{"compound": "gaseous SiH2(OtBu)", "system": "name: (tert-butoxo)dihydridosilicon", "method": "binary-encounter-Bethe (BEB) theory on Hartree-Fock orbitals with an ωB97M-V threshold", "remark": "not checked against measurements", "total electron-impact ionization cross section at 8 eV [Å²]": 0.0649, "total electron-impact ionization cross section at 10 eV [Å²]": 0.403, "total electron-impact ionization cross section at 12 eV [Å²]": 0.703, "total electron-impact ionization cross section at 15 eV [Å²]": 1.79, "total electron-impact ionization cross section at 20 eV [Å²]": 5.07, "total electron-impact ionization cross section at 30 eV [Å²]": 10.2}